Q: What does optB88-vdW//rev-vdW-DF2 give for Cp adsorbed on Si-terminated C54-TiSi2(111) precovered with 8.8 Si per nm² (1.36 nm² cell) (remark: the same calculation in rev-vdW-DF2 missed its lab check on clean surfaces)?
A: The energy of formation from CH4(g) and H2(g) is 5.45 eV and the adsorption energy relative to that on the clean surface (positive = destabilized) is 0.31 eV.

Task: estimate the transition-state theory on rev-vdW-DF2//r2SCAN+rVV10 result for MoO2Cl2 adsorbed on a full inhibitor layer of CF3COOH (bound by CF3COOH + OH* → C2O2F3* + H2O; 3.6 per nm²) on amorphous Al2O3 with 7.2 OH/nm² (A = 1.11 nm², P = 10 Pa) (remark: not checked against measurements; one patch of a glass that a learned potential made; the slab has a lower form; with estimated vibrations).
Answer: log10 θ_mol,eq (fractional, non-reactive) at 400 °C -10.0